{"formula": "ZrHfS4", "sg": "C2/m", "xc": "PBE+D3(BJ)", "remark": "doubtful", "average electron effective mass [m₀]": 0.58}
{"formula": "Al4P2AsSb", "sg": "R3m", "xc": "DFT (LDA)", "remark": "doubtful: the gap is so narrow that the bands may be inverted", "average electron effective mass [m₀]": 0.34}